Simulation summary

## Na7Lu8CuS16 (Cm), element: Cu
r2SCAN, harmonic results
RMS displacement of Cu along one axis at 298 K (r2SCAN): 0.122 Å